Simulation summary

With r2SCAN, we obtain for Hf2 Pt3 Rh3 (Pmmm, no. 47) a g(E_F) of 0.68 per eV per atom. Calculations on Ba1 Cr2 O8 Pa1 (P-1, no. 2) with r2SCAN+U yield a Cr–O nearest-neighbor distance of 1.61 angstrom, a Pa–O nearest-neighbor distance of 2.09 angstrom and a Ba–O nearest-neighbor distance of 2.79 angstrom.